Computed values

With DFT-HSE06, we obtain for Mg on Si's site next to interstitial Li in alpha-quartz SiO2 (P3221) (charge 0, spin 1/2, about C1 symmetry, nucleus: O with 2 Si at 1.60 to 1.63 Å, 2.53 Å from the atom with the most spin) an isotropic ¹⁷O hyperfine coupling a of -9.42 MHz, an axial ¹⁷O hyperfine coupling b (A∥ = a + 2b) of -9.68 MHz, a quadrupole coupling eQVzz/h of ¹⁷O of -4.92 MHz, a field-gradient asymmetry η of 0.17, a net spin on the atom (in its Voronoi cell) of 0.050 electrons and a net s spin on the atom (in its PAW sphere) of 0.002 electrons.